Calculated properties

crystal	symmetry	theory	density [g/cm³]	energy above competing phases [meV/atom]	cohesive energy [eV/atom]	states at Fermi level [per eV per atom]
Hf-In-Ga compound Hf3In2Ga	P-1, #2	r²SCAN	11.07	14	4.81	0.48